Crystal, Symmetry, System, Functional, Remark, Result
S1 Se7 Zr4, -, 2D sheet, HSE06@PBE, -, theoretical minimum vertical band gap 1.464 eV
Ge1 Mg2 O6 Sn1, "R3, No. 146", -, DFT-r2SCAN, -, theoretical minimum vertical band gap 3.766 eV
Hg3 P2, "Pn-3m, No. 224", -, DFT-PBEsol, -, atomic volume 24 Å^3/atom
Lu1 Se4 Ta1, "P-4m2, No. 115", -, DFT-PBEsol, -, atomic volume 23 Å^3/atom
Cd3 Ge1 In2 O8, "Cm, No. 8", [100] axis strained uniaxially by -2%, DFT-PBE, -, m_e* 0.16 m₀
Ti3Mo5N8, Pmm2, +3% uniaxial strain along [001], DFT-PBE, -, atomic volume 10 Å^3/atom
Al3 As3 P1 Sb1, "Pm, No. 6", -, PET-OMAD-S (machine-learned potential), without LO-TO splitting, highest phonon wavenumber at q = 0 (without LO–TO splitting) 392 cm-1
Al1 Bi1 In1 P1, "R3m, No. 160", -, DFT-PBEsol, -, E_f 0.0 eV atom⁻¹